Calculated properties

[DFT (r2SCAN)] Ru2Al3 (I4/mmm), interstitial He, another low site, He next to 1 Al and 1 Ru, 1.14 Å from the nearest ideal Al site (remark: not checked against measurements): relative energy E_rel with respect to the site most favoured by r2SCAN (He with 2 neighbouring Ru, no zero-point correction) = 0.18 eV
[RPBE on rescaled r²SCAN geometries] MoSi2 (molybdenum disilicide) (I4/mmm), interstitial P, another low site, P next to 4 Si and 3 Mo, host Si displaced off the lattice sites, 0.73 Å from the nearest ideal Si site (remark: not checked against measurements): energy above the r2SCAN ground-state configuration (P coordinated by 4 Si and 4 Mo, ZPE not included) = 0.06 eV